| formula | space group | case | method | remark | surface energy per unit area [J/m2] |
|---|---|---|---|---|---|
| huttonite (thorium orthosilicate) | - | (010) surface | DFT (r2SCAN) | - | 0.91 |
| orthorhombic Sr5GeTe3 (131) surface | Cmcm | - | r2SCAN+rVV10 | - | 0.56 |
| B4As3P | Pmn21 | (100) surface | DFT (r2SCAN) | - | 1.41 |
| rhombohedral iron monoaluminide (10-10) surface | R-3m | - | DFT (r2SCAN) | - | 2.01 |
| hexagonal Zn3Rh2Ca (20-21) surface | P6/mmm | - | DFT (PBEsol) | - | 1.40 |
| tetragonal BiSnCo2VTi (113) surface | P-4m2 | spin polarization neglected | DFT (r2SCAN) | - | 1.87 |
| monoclinic Ag3Ca2SbO6 (13-1) surface | C2/m | - | DFT (r2SCAN) | - | 0.81 |
| monoclinic MoMgCa2O6 (010) surface | P21/c | - | DFT (PBEsol) | - | 1.05 |
| Zr3Ru2OsB3 | Amm2 | (051) surface | DFT (r2SCAN) | - | 2.90 |
| orthorhombic SrCs2F4 (010) surface | Cmce | - | r2SCAN+rVV10 | - | 0.26 |
| orthorhombic Al2NbTi (211) surface | Amm2 | - | DFT (r2SCAN) | - | 2.10 |
| hexagonal SnKP (10-10) surface | P63mc | - | DFT (r2SCAN) | - | 0.58 |
| hexagonal WMgN2 (0001) surface | P-6m2 | - | DFT (r2SCAN) | may be polar | 3.20 |
| hexagonal GaBe3Ti2 (11-23) surface | P63/mmc | - | DFT (r2SCAN) | - | 2.35 |
| La2Sb | I4/mmm | (105) surface | r2SCAN+rVV10 | - | 1.00 |
| orthorhombic Cu4Y3Si4 (121) surface | Immm | - | DFT (r2SCAN) | - | 1.39 |
| triclinic Ta4Ti4Sc17C21 (100) surface | P-1 | - | DFT (r2SCAN) | - | 2.14 |
| tetragonal NiBF5 (101) surface | I-4 | - | r2SCAN+U | - | 0.30 |
| cubic Ge5S6 (331) surface | F-43m | - | DFT (r2SCAN) | may be polar | 0.45 |
| TiAl2Ge | I4/mmm | (112) surface | DFT (r2SCAN) | - | 0.90 |
| Mg2RhB6 | Pbam | (021) surface | DFT (r2SCAN) | - | 2.03 |
| triclinic In2Mg13PbAg4Te20 (010) surface | P1 | - | r2SCAN+rVV10 | may be polar | 0.51 |
| rhombohedral UTh2Gd2O10 (01-18) surface | R-3m | - | DFT (r2SCAN) | - | 1.03 |
| tetragonal TiZn4Mg11S16 (301) surface | I4/mmm | - | DFT (r2SCAN) | - | 0.65 |
| tetragonal Rh2TmGe2 (103) surface | I4/mmm | - | DFT (r2SCAN) | - | 1.30 |
| monoclinic Ag2SiTe3 (010) surface | Cc | - | DFT (r2SCAN) | - | 0.27 |
| Hg | R-3m | (0001) surface | DFT (r2SCAN) | - | 0.33 |
| Cu4MgBeSi2Te8 | P-4 | (120) surface | r2SCAN+rVV10 | - | 0.68 |
| GeSi3O | P3 | (10-10) surface | DFT (r2SCAN) | may be polar | 1.40 |
| PbCd9Be10Te20 | I-4 | (100) surface | r2SCAN+rVV10 | - | 0.63 |
| BaSrTi2O6 | P4/mmm | (101) surface | DFT (r2SCAN) | - | 1.22 |
| monoclinic CuNi2P2O8 (11-1) surface | P21/c | - | r2SCAN+U+rVV10 | - | 1.11 |